Simulation summary

compound; space group; functional; highest phonon frequency [THz]; direction-averaged slow transverse sound speed [km/s]; direction-averaged fast transverse sound speed [km/s]; direction-averaged longitudinal sound speed [km/s]
cubic cadmium telluride; -; r2SCAN; 4.84; 1.53; 1.85; 3.28
zinc-blende BP; F-43m; HSE06 (partly with r2SCAN force constants); 25.4; 7.23; 7.88; 11.8